Crystal & Space group & Case & Theory & Remark & Result \\
\hline
monoclinic HfO$_{2}$ & P2$_{1}$/c & Ni atom occupying a Hf lattice site, total magnetization (μB): 2 for q = 0, 1 for q = -1 & HISS & the spin is unsure & mass-weighted displacement ΔQ between the charge states (0/-1) 3.59 amu^½ Å; largest displacement of an atom between the charge states (0/-1) 0.18 Å \\
4H-SiC & - & interstitial Ni atom, net magnetization 2 μB (q = +2), 1 μB (q = +1), metastable geometry for q = +1 & HISS & - & mass-weighted displacement ΔQ between the charge states (+2/+1) 2.03 amu^½ Å; largest displacement of an atom between the charge states (+2/+1) 0.23 Å \\